Computed values

[r2SCAN+rVV10] Pca2_1 ZrO2 (101) slab in vacuum (12 cation layers), P_s along c, 1×2 surface mesh, O²⁻ added to and removed from the positive and negative faces respectively, 1 each per 74 Å² cell (remark: not checked against measurements): average Bader charge per cation in cation layer 7 from the P+ surface = 2.68 e, average Bader charge per cation in cation layer 8 from the P+ surface = 2.68 e, average Bader charge per cation in cation layer 9 from the P+ surface = 2.68 e, average Bader charge per cation in cation layer 10 from the P+ surface = 2.68 e, average Bader charge per cation in cation layer 11 from the P+ surface = 2.67 e, average Bader charge per cation in cation layer 12 from the P+ surface = 2.60 e